According to HSE06 hybrid DFT, Co3Pt3Cu [Cm] ([001]–[010] shear strain: +2.25%) has a calculated bandgap energy of 0.00 eV. At the r2SCAN meta-GGA level, CaMg2BN3 [I4/mmm] shows a bulk modulus of 107 GPa.